DFT results

## monoclinic ZrO$_2$ (P2$_1$/c, No. 14), F-for-O substitution ($\mathrm{F_{O}}$), charge 0, spin 1/2, on the O site with 3 Zr at a mean 2.09 Å, about C1 symmetry, nucleus: Zr with 7 O at 2.06 to 2.25 Å, 3.41 Å from the atom with the most spin
r2SCAN on HSE06 geometries results
remark: not checked against measurements
⁹¹Zr quadrupole coupling constant C$_Q$: -26.1 MHz

## alpha-quartz SiO$_2$, Zr-for-Si substitution next to an O interstitial ($\mathrm{Zr_{Si}}$–$\mathrm{O_{i}}$), charge +2, spin 1, about C1 symmetry, nucleus: Zr with 5 O at 1.89 to 2.36 Å, part of the defect, 3.45 Å from the atom with the most spin
PBEsol on HSE06 geometries results
remark: the sign means little, as η is near 1
⁹¹Zr quadrupole coupling constant C$_Q$: 30.7 MHz